{"compound": "3C-silicon carbide", "system": "C-site Ti (Ti_C)", "method": "HSE06", "closest titanium–carbon distance, charge state +3 [Å]": 2.03, "displacement of Ti from the lattice site in charge state +3 [Å]": 1.47, "closest titanium–carbon distance, charge state +2 [Å]": 2.06, "displacement of Ti from the lattice site in charge state +2 [Å]": 1.43, "closest titanium–carbon distance, charge state +1 [Å]": 2.06, "displacement of Ti from the lattice site in charge state +1 [Å]": 1.42}
{"compound": "reaction CH4* → CH3* + H* on Al-terminated θ-CuAl2(001) precovered with 8.2 CH3 per nm²", "system": "1.46 nm² surface supercell", "method": "harmonic transition-state theory on rev-vdW-DF2", "remark": "this method missed its lab check on clean surfaces' barriers; the surface itself rearranges", "200 °C forward rate constant, log10(k/s⁻¹)": -16.0, "300 °C forward rate constant, log10(k/s⁻¹)": -11.6, "400 °C forward rate constant, log10(k/s⁻¹)": -8.5, "base-10 logarithm of the reaction probability per incident gas molecule at 300 °C, if not blocked by the layer": -23.1}